DFT results

Calculations on the N(Ge) defect (site 1 of 6) in ordered Sn₀.₂Ge₀.₆Si₀.₂ in Cm, monoclinic (1 in 18) with PBEsol yield a ΔE_sub of 1.19 eV.
Calculations on Ag₇Cu in P4/mmm, tetragonal with HSE06 yield an electronic density of states near the Fermi level (within about 0.2 eV) of 0.238 states/eV per atom.
Calculations on the (311) surface of Mn₃Ge in Pm3̄m, cubic (6.5 Å film) with PBEsol (remark: doubtful) yield an electronic density of states near the Fermi level (within about 0.2 eV) of 0.862 states/eV per atom, a spin polarisation in the vicinity of the Fermi level of 3.67 % and a largest local spin magnetic moment μ_spin of 3.087 μ_B.
Calculations on the Va(Sb)[0] defect in Cs₂SnSb₂ in C2/c, monoclinic (30-atom cell) with r2SCAN yield a calculated HOMO-LUMO gap of 0.365 eV.
With r2SCAN+SOC, we obtain for the (101) surface of TaNb₂Mo₃ in P4/mmm, tetragonal (12.1 Å film) (remark: doubtful: it includes the strain energy of another functional's geometry) a surface energy γ of 3.19 J m⁻².
With PBEsol, we obtain for the (0001) surface of TaRh3 in R-3m (17.7 Å film) an electronic density of states near the Fermi level (within about 0.2 eV) of 0.790 states/eV per atom.
With PBEsol, we obtain for Mg substituting for Zn in LaPt2Zn2 in P2/m (1 in 12) an electronic density of states near the Fermi level (within about 0.4 eV) of 0.478 states/eV per atom.
Calculations on the Nᵢ[0] defect in Ba₂ZrFeO₆ in I4/mmm, tetragonal (30-atom cell, from the pure elements) with HSE06 (remark: doubtful: it includes the strain energy of another functional's geometry) yield a formation energy E_f of 2.05 eV.
With r2SCAN, we obtain for Au substituting for Co (13-fold site) in ScTi2Co3 in P4/mmm (1 in 12) a ΔE_sub of 0.12 eV.
Calculations on the (110) surface of ordered InAs₀.₅Sb₀.₅ in I4̄2d, tetragonal (13.4 Å film) with HSE06 yield a VBM depth below vacuum of 5.03 eV.
Calculations on the Va(Y)[0] defect (site 2 of 2) in ordered YIn₁.₅Al₁.₅N₄ in P4̄, tetragonal (32-atom cell, from the pure elements) with r2SCAN yield a formation energy E_f of 8.78 eV.
With r2SCAN, we obtain for the Va(O)[0] defect (4-fold site) in BiFeAl₂O₆ in R3, rhombohedral (40-atom cell) (remark: not the ground state) a total spin magnetic moment of the cell of 18 μ_B and a largest local spin magnetic moment μ_spin of 3.927 μ_B.
With PET-OMat-S (machine-learned potential), we obtain for the Mg(Si) defect in chalcopyrite-type ZnSiP₂ (1 in 10) a ΔE_sub of 1.21 eV.
With PET-MAD-S 1.6 (machine-learned potential), we obtain for cubic perovskite RbCdF₃ an atomic volume of 17.1 Å3/atom.
With r2SCAN, we obtain for Mo₂RhNi in Pmmm, orthorhombic a lattice constant a of 2.684 Å, a cell parameter along the b axis of 3.865 Å, a c of 5.300 Å, a D_calc of 10.68 g/cm3, a mean nearest-neighbour distance of 2.617 Å and a min. internuclear distance of 2.584 Å.
Calculations on the (110) surface of Ti2WNi in P4/mmm (4.4 Å film) with r2SCAN (remark: doubtful) yield an electronic density of states near the Fermi level (within about 0.2 eV) of 1.173 states/eV per atom.
With LDA (VWN), we obtain for ZrSeHI in R3m, rhombohedral an electron effective mass m* of 0.78 m_e.
With v2-sregTM, we obtain for Po₂SO₃ in Pn3̄m, cubic a directional harmonic mean hole mass ⟨1/mh*⟩⁻¹ of 0.928 m_e.
Calculations on the (100) surface of BaIrRhB₂ in I4̄m2, tetragonal (7.8 Å film) with HSE06 (remark: doubtful: it includes the strain energy of another functional's geometry) yield a surface energy γ of 1.56 J m⁻².
Calculations on the (10-10) surface of Nb3W2Mo4 in P-3m1 (3.9 Å film) with r2SCAN+SOC (remark: doubtful: it includes the strain energy of another functional's geometry) yield a surface energy γ of 3.14 J m⁻².
With HSE06, we obtain for the (112̄0) surface of Ta₄ZnGaC₂ in P6̄m2, hexagonal (4.6 Å film) a calculated VBM–CBM gap of 0.00 eV.
Calculations on TaNbO₅ in Cm, monoclinic with HSE06 yield a calculated VBM–CBM gap of 4.39 eV.
Calculations on ScTiCu4Al2 in I41/amd with PBEsol+DMFT yield a maximum dynamically screened moment of a d shell in the paramagnetic state of 0.124 μ_B, a maximum instantaneous local moment of a d shell of 1.648 μ_B and a quasiparticle mass enhancement of 1.064.
Calculations on Sb substituting for Ta in Ta2AlC MAX phase in P63/mmc (1 in 16) with HSE12s yield an electronic density of states near the Fermi level (within about 0.4 eV) of 0.294 states/eV per atom.
Calculations on the (110) surface of B2 LiTl (7.2 Å film) with HSE06 (remark: doubtful) yield an E_vac − EF of 3.74 eV.
Calculations on Y3Co2Sn3 in C2/m with MACE-MPA-0 (machine-learned potential) yield a ΔHf of -0.52 eV per atom.
Calculations on the (010) surface of ordered Cd₀.₈Hg₀.₂S₀.₈Se₀.₂ in Imm2, orthorhombic (8.3 Å film) with HSE06 yield a calculated smallest valence-to-conduction band gap at the same k-point of 1.970 eV.
Calculations on the Cr(Si)[0] defect in CrSi₂ in Fddd, orthorhombic (36-atom cell) with sX-LDA (remark: doubtful: the moment doesn't fit the electron count, so bands are partly filled on this k-mesh) yield a calculated HOMO-LUMO gap of 0.000 eV, a total spin magnetic moment of the cell of 3.5 μ_B and a largest local spin magnetic moment μ_spin of 3.882 μ_B.
Calculations on Pd7Au2 in C2/m with optB86b-vdW yield an electronic density of states near the Fermi level (within about 0.4 eV) of 1.544 states/eV per atom.
With HSEsol, we obtain for the (100) surface of Rb₂MgCl₂Br₂ in I4/mmm, tetragonal (5.0 Å film) an E_vac − E_CBM of 1.59 eV.
Calculations on the Co(Ni) defect (site 1 of 4) in Ni₂InSn in Pmm2, orthorhombic (1 in 12) with r2SCAN+SOC yield an electronic density of states near the Fermi level (within about 0.4 eV) of 0.492 states/eV per atom.
With WC, we obtain for the (001) surface of ScNbGe in I4/mmm, tetragonal (22.2 Å film) an E_vac − EF of 2.96 eV.